With LAK on r²SCAN geometries, we obtain for a Ga atom (bonded to 5 O; 3.92 Å from the defect) at an O vacancy (charge 0; the missing O was bonded to 1 In and 2 Ga; nearest metals Ga at 1.4 Å, In at 1.7 Å, Ga at 2.6 Å, Ga at 3.5 Å and Ga at 3.5 Å) in amorphous ternary oxide containing indium and gallium in a mole ratio of 1 to 5 (remark: such values missed their lab check; a learned potential made the glass; includes a lasting rearrangement of the glass) a quadrupole interaction constant C_Q of the ⁷¹Ga nucleus of 16.4 MHz. Calculations on a Ga atom (bonded to 4 O; to 5 O without the defect; 2.47 Å from the defect) at an O vacancy (charge 0; the missing O was bonded to 4 Ga; nearest metals Ga at 1.2 Å, Ga at 1.7 Å, Ga at 2.2 Å, Ga at 2.5 Å and Ga at 3.5 Å) in amorphous-phase Ga$_2$O$_3$ with HSE06 on r²SCAN geometries (remark: such values missed their lab check; a learned potential made the glass) yield a quadrupole interaction constant C_Q of the ⁷¹Ga nucleus of -23.5 MHz. Calculations on a Ga atom (bonded to 4 O; 3.01 Å from the defect) at interstitial H (charge -1; as H on metal; nearest metals Ga at 1.5 Å, Ga at 2.5 Å, Ga at 3.0 Å, Ga at 3.1 Å and Ga at 3.3 Å) in amorphous ternary oxide containing indium and gallium in a mole ratio of 1 to 2 with r²SCAN (remark: such values missed their lab check; a learned potential made the glass; usually not the lowest form at this charge; the sign means little, as η is near 1) yield a quadrupole interaction constant C_Q of the ⁷¹Ga nucleus of 20.4 MHz and an electric-field-gradient (EFG) asymmetry η of 0.91. With r²SCAN, we obtain for a Ga atom (bonded to 4 O; 3.96 Å from the defect) at interstitial H (charge -1; as H on metal; nearest metals Ga at 1.6 Å, Zn at 1.9 Å, Ga at 3.0 Å, Ga at 3.3 Å and Ga at 3.6 Å) in amorphous ternary oxide containing gallium and zinc in a mole ratio of 2 to 1 (remark: such values missed their lab check; a learned potential made the glass; usually not the lowest form at this charge; includes a lasting rearrangement of the glass) a quadrupole interaction constant C_Q of the ⁷¹Ga nucleus of 11.7 MHz and an electric-field-gradient (EFG) asymmetry η of 0.63. Calculations on a Ga atom (bonded to 5 O at 1.85 to 2.01 Å) in amorphous ternary oxide containing gallium and zinc in a mole ratio of 5 to 1 (pristine, quenched model 8) with HSE06 on r²SCAN geometries (remark: such values missed their lab check; a learned potential made the glass) yield a quadrupole interaction constant C_Q of the ⁷¹Ga nucleus of 6.8 MHz. Calculations on a Ga atom (with a share of the trapped electrons; neighbours O at 1.86, 1.91 and 2.05 Å; nearest metal Zn at 2.39 Å; 3.89 Å from the defect) at an O vacancy holding one H (charge -1; as H on metal; the missing O was bonded to 1 In, 1 Ga and 2 Zn; nearest metals Zn at 1.9 Å, Zn at 2.0 Å, Ga at 2.2 Å, In at 2.2 Å and Ga at 3.4 Å) in amorphous oxide with a metal composition of In:Ga:Zn = 1:4:1 with r²SCAN (remark: such values missed their lab check; a learned potential made the glass; metals trap two of the electrons, and in HSE06 such forms are almost never as stable as charge +1; includes a lasting rearrangement of the glass) yield a quadrupole interaction constant C_Q of the ⁷¹Ga nucleus of 24.7 MHz and an electric-field-gradient (EFG) asymmetry η of 0.77. Calculations on a Ga atom (bonded to 4 O at 1.83 to 1.89 Å) in amorphous Ga-Zn oxide (Ga:Zn = 1:1) (defect-free, quenched sample 6) with r²SCAN (remark: such values missed their lab check; a learned potential made the glass) yield a quadrupole interaction constant C_Q of the ⁷¹Ga nucleus of 18.5 MHz and an electric-field-gradient (EFG) asymmetry η of 0.19. With HSE06 on r²SCAN geometries, we obtain for a Ga atom (bonded to 4 O and 1 H; to 4 O without the defect; 1.75 Å from the defect) at an O vacancy with one H 3.9 Å away (charge -1; as H on metal; the missing O was bonded to 1 In, 2 Ga and 1 Zn; the metals nearest to the vacant site are Ga at 1.8 Å, In at 2.0 Å, In at 2.2 Å, Zn at 2.5 Å and In at 3.2 Å) in amorphous oxide with a metal composition of In:Ga:Zn = 1:2:1 (remark: such values missed their lab check; a learned potential made the glass; the structure isn't a minimum in HSE06; metals trap two of the electrons, and in HSE06 such forms are almost never as stable as charge +1) a quadrupole interaction constant C_Q of the ⁷¹Ga nucleus of 11.7 MHz.